{"formula": "Cd3SnS4", "sg": "Cmmm", "case": "on the lattice of Cd3ZnS4", "xc": "BLYP", "N(E) within ~0.2 eV of EF [states/eV per atom]": 0.135}
{"formula": "ordered Ga0.25Al0.75Se", "sg": "I-42m", "xc": "r²SCAN", "N(E) within ~0.2 eV of EF [states/eV per atom]": 0.082}
{"formula": "LaFeAl2O6", "sg": "P4/mmm", "xc": "r²SCAN", "remark": "doubtful", "N(E) within ~0.2 eV of EF [states/eV per atom]": 0.113, "degree of spin polarisation around EF [%]": -98.70}
{"formula": "RbNdTe2", "sg": "R-3m", "xc": "GGA-PBE", "N(E) within ~0.2 eV of EF [states/eV per atom]": 1.274, "mean Fermi velocity ⟨vF⟩ [10⁵ m/s]": 0.848, "degree of spin polarisation around EF [%]": 99.85, "largest local spin magnetic moment μ_spin [μB]": 3.209}
{"formula": "Mo5Cr2", "sg": "Fmmm", "case": "+1% biaxial strain in the (001) plane", "xc": "GGA-PBEsol", "N(E) within ~0.2 eV of EF [states/eV per atom]": 0.752, "energy relative to the unstrained structure [meV/atom]": 3.553, "mean in-plane normal stress in the tension-positive convention [GPa]": 4.078}
{"formula": "Ti2VMoN2", "sg": "Imm2", "case": "-1% uniaxial strain along [010]", "xc": "GGA-PBEsol", "N(E) within ~0.2 eV of EF [states/eV per atom]": 0.774, "energy relative to the unstrained structure [meV/atom]": 1.546, "uniaxial stress σ (positive in tension) [GPa]": -3.857}
{"formula": "Bi4O3Te3", "sg": "C2", "xc": "PBE+D3", "N(E) within ~0.2 eV of EF [states/eV per atom]": 0.057}
{"formula": "Mn3WP2As2", "sg": "Pm", "case": "+3.6% biaxial strain in the (001) plane, other dimensions held", "xc": "GGA-PBEsol", "N(E) within ~0.2 eV of EF [states/eV per atom]": 0.502, "degree of spin polarisation around EF [%]": -21.50, "largest local spin magnetic moment μ_spin [μB]": 2.174, "energy relative to the unstrained structure [meV/atom]": 37.39, "mean in-plane normal stress in the tension-positive convention [GPa]": 11.21}